Within r2SCAN meta-GGA, Sc6Co2Sn in Immm is found to have a Weiss temperature of 21 K.
Within r2SCAN+U+rVV10, monoclinic NH4Fe(HCO2)Cl2 in C2/c is found to have a Weiss temperature of 1.7 K.
Within r2SCAN meta-GGA, tetragonal V4InCuS8 in I-4m2 is found to have a Weiss temperature of 557 K.
Within r2SCAN+U+rVV10, monoclinic InMnCl6 in C2 is found to have a Weiss temperature of 5.3 K.
K5TcO4F2 in Amm2 was studied in r2SCAN meta-GGA, where its Weiss temperature equals -4.9 K.
Within r2SCAN+U, trigonal CoMgTeO6 in P312 is found to have a Weiss temperature of -34 K.
orthorhombic Fe2OF3 in Pmn2_1 was studied in r2SCAN+U, where its Weiss temperature equals -696 K.
Within r2SCAN meta-GGA, triclinic AuAg6F12 in P-1 is found to have a Weiss temperature of 154 K.
orthorhombic CrInK2F6 in Pmmn was studied in r2SCAN+U, where its Weiss temperature equals 0.083 K.
Within r2SCAN+U, triclinic Sr6MnInB6O18 in P-1 is found to have a Weiss temperature of -0.75 K.
triclinic C26H24Cl2CoN4O8 in P-1 was studied in r2SCAN+rVV10, where its Weiss temperature equals -0.087 K.
Within r2SCAN meta-GGA, VSiTe in P4/nmm (remark: With all its spins parallel, the crystal lies 6.5 meV per spin above this order in r2SCAN+rVV10, which is far less than in the model. So its spins don't follow the model, and none of these values can be relied on) is found to have a Weiss temperature of 109 K.
CsYCoCl6 in C2 was studied in r2SCAN+U+rVV10, where its Weiss temperature equals -0.64 K.
LaFeRuGe2 in I-4m2 was studied in r2SCAN meta-GGA, where its Weiss temperature equals -651 K.
RaCrP2O7 in P-1 was studied in r2SCAN+U, where its Weiss temperature equals -3.5 K.
tetragonal RuCuLaBaO6 in I-4 was studied in r2SCAN meta-GGA, where its Weiss temperature equals -158 K.
Within r2SCAN+U, triclinic MoMnMg2O6 in P1 is found to have a Weiss temperature of 107 K.
Within r2SCAN+U, rhombohedral RaNi3V2O10H2 in R-3m (remark: Some of its fitted couplings may be false, so none of these values can be relied on) is found to have a Weiss temperature of -5.3 K.
Within r2SCAN meta-GGA, A-site-ordered perovskite BaLaCo2O6 in P4/mmm is found to have a Weiss temperature of -198 K.
triclinic Ti2KBr8 in P-1 was studied in r2SCAN+U+rVV10, where its Weiss temperature equals 0.048 K.
Within r2SCAN meta-GGA, Ag2MnCr2S6 in C2/m is found to have a Weiss temperature of 145 K.
tetragonal Ga4Ru3Co in P4/mmm was studied in r2SCAN meta-GGA (remark: With all its spins parallel, the crystal lies 14 meV per spin above this order in r2SCAN, which is far less than in the model. So its spins don't follow the model, and none of these values can be relied on), where its Weiss temperature equals -149 K.
Within r2SCAN meta-GGA, LaFeGe in P4/nmm is found to have a Weiss temperature of -0.89 K.
orthorhombic Mn2GdO5 in Pbam was studied in r2SCAN+U, where its Weiss temperature equals 9.8 K.